First-principles data

Calculations on diffusion of Mg along the fcc Rh Σ5 (210)[001] symmetric tilt GB with RPBE (remark: the same calculation in r2SCAN missed its lab check) yield an activation energy including any defect formation (along [001]) of 2.11 eV, an activation energy including any defect formation (along [1-20]) of 2.38 eV, an activation energy in the easiest direction minus the bulk's of -1.20 eV and an activation energy in the easiest direction minus the bulk's, plus the segregation energy of -1.67 eV.

Calculations on Ga diffusion along the (11-21)[1-100] symmetric tilt grain boundary in hcp Ru with RPBE (remark: the same calculation in r2SCAN missed its lab check) yield an activation energy including any defect formation (along [1-100]) of 2.94 eV, an activation energy including any defect formation (along [11-2-6]) of 2.97 eV, an activation energy in the easiest direction minus the bulk's of -1.41 eV and an activation energy in the easiest direction minus the bulk's, plus the segregation energy of -1.99 eV.

With DFT (r2SCAN), we obtain for Ta diffusion along the coincidence interface of Ru(0001) with N-terminated TiN(111) (matched at 16:13 surface cells, rotated by 13.9°, TiN strained by 0.3% and 0.3%) (remark: this method missed its lab check; an idealized interface) an activation energy including any defect formation (along [2-1-10]) of 3.54 eV, an activation energy including any defect formation (along [01-10]) of 3.54 eV, an activation energy in the easiest direction minus the bulk's of -1.55 eV and an activation energy in the easiest direction minus the bulk's, plus the segregation energy of -3.35 eV.

Calculations on H diffusion along the Cu Σ5(001) twist GB (fcc) with RPBE (remark: the same calculation in r2SCAN missed its lab check) yield an activation energy including any defect formation (along [310]) of 0.22 eV, an activation energy including any defect formation (along [-130]) of 0.22 eV, an activation energy in the easiest direction minus the bulk's of -0.09 eV and an activation energy in the easiest direction minus the bulk's, plus the segregation energy of -0.24 eV.

Calculations on O diffusion along the Σ17 (530)[001] symmetric tilt grain boundary in bcc Mo with RPBE (remark: the same calculation in r2SCAN missed its lab check) yield an activation energy including any defect formation (along [001]) of 0.97 eV and an activation energy including any defect formation (along [3-50]) of 1.19 eV.

With DFT (r2SCAN), we obtain for S diffusion in bulk Ir (remark: this method missed its lab check) an activation energy including any defect formation of 2.72 eV.